DFT results

We ran LAK on r2SCAN geometries on an O atom (bonded to 1 In, 2 Ga and 1 Zn; 2.88 Å from the defect) at an O vacancy (charge +2; the missing O was bonded to 3 Ga; nearest metals Ga at 2.5 Å, Ga at 2.7 Å, Ga at 3.3 Å, Zn at 3.3 Å and Zn at 3.4 Å) in amorphous In-Ga-Zn oxide (In:Ga:Zn = 1:2:1) (remark: such values missed their lab check; a learned potential made the glass; includes a lasting rearrangement of the glass; the sign means little, as η is near 1) and found that its ¹⁷O quadrupolar coupling constant C_Q is -3.08 MHz.
We ran r2SCAN+rVV10 on the reaction O-H* + Hf(MeCp)2Me(OMe) → O-Hf(MeCp)2Me* + MeOH (first ligand exchange) on monoclinic HfO2(-111) ALD starting surface with 2.3 terminal hydroxyls and 2.3 bridging hydroxyls (OH) per nm² (slab model with a 1.31 nm² lateral cell) and found that its formed Hf-O bond length in the final state (FS) is 1.95 Å.
We ran binary-encounter-Bethe (BEB) theory on Hartree-Fock orbitals with an ωB97M-V threshold on gaseous Rh(MeCp)(CO) (name: carbonyl(methylcyclopentadienyl)rhodium) (remark: not checked against measurements; Hartree-Fock's electronic state may differ from DFT's; a ground state's spin is unsure) and found that its electron-impact TICS at 50 eV is 20.0 Å², its electron-impact TICS at 70 eV is 21.4 Å², its electron-impact TICS at 100 eV is 21.1 Å², its electron-impact TICS at 200 eV is 17.2 Å², its electron-impact TICS at 500 eV is 10.3 Å² and its electron-impact TICS at 1000 eV is 6.31 Å².
When the aqueous-phase reaction of NH3 with Si(SiH3)F2-SiH3 (Si cluster model) that breaks the Si-Si bond (explicit solvation by 3 further H2O, 1 mol dm⁻³ etchant, by an associative mechanism) is calculated with LC-ωPBE-D3(BJ)/SMD//B3LYP-D4 (remark: this method missed its lab check; the change with temperature is unreliable), the log10 of the per-bond transition state theory rate in s⁻¹ at 80 °C in 1 M etchant is -5.2.